With transition-state theory on r2SCAN+rVV10, we obtain for the reaction Mo(CO)6 → Mo(CO)5* + CO* at a full inhibitor layer of trimethylamine (bound by NMe3 → C3H8N* + ½ H2; 3.3 per nm²), less one molecule per cell, on clean Mo(110) (A = 1.54 nm², P = 10 Pa) (remark: not checked against measurements; from a constrained structure, not a true saddle; the inhibitors move aside, over an unknown barrier; with estimated vibrations) a log10 of the reverse rate constant in s⁻¹ (250 °C) of 8.8 and a log10 of the reaction probability per collision (250 °C) of 0.0.
With transition-state theory on rev-vdW-DF2//r2SCAN+rVV10, we obtain for the reaction Ru(dmpd)2 → C14H21Ru* + H* (by C-H scission; Ru(dmpd)2 = bis(2,4-dimethylpentadienyl)ruthenium) on bare C54-phase TiSi$_{2}$(001) (A = 1.57 nm², P = 10 Pa) (remark: this method missed its lab check on sticking probabilities; a higher saddle may lie on the way; other bonds change too; the slab has a lower form) a log10 of the reverse rate constant in s⁻¹ (250 °C) of 8.4 and a log10 of the reaction probability per collision (250 °C) of 0.0.
With transition-state theory on rev-vdW-DF2//r2SCAN+rVV10, we obtain for the reaction [C4H9S]* + MoCl5 → Cl* + [C4H9S]MoCl4* at a full inhibitor layer of butanethiol (bound by BuSH → C4H9S* + ½ H2; 5.6 per nm²) on bare TiN(100) (1.78 nm² cell, gas at 10 Pa) (remark: not checked against measurements; from a constrained structure, not a true saddle; in the adsorbed product the ligand only bridges to the surface; other bonds change too; the reference layer relaxed to a lower form; the top may be a constrained point on the way into the layer; with estimated vibrations) a log10 of the reverse rate constant in s⁻¹ (400 °C) of 7.9.
With transition-state theory on optB88-vdW//r2SCAN+rVV10, we obtain for the reaction O-H* + MoO2Br2 → O-MoO2Br* + HBr on hydroxylated monoclinic ZrO2(-111), with 4.5 bridging OH per nm² (1.33 nm² cell, gas at 10 Pa) (remark: r2SCAN+rVV10 missed its lab check on sticking probabilities; with estimated vibrations) a log10 of the reverse rate constant in s⁻¹ (250 °C) of 10.0 and a log10 of the reaction probability per collision (250 °C) of 0.0.